DFT results

GaAl2NP2 (space group P3m1) | HSE06 | calculated smallest direct gap: 0.874 eV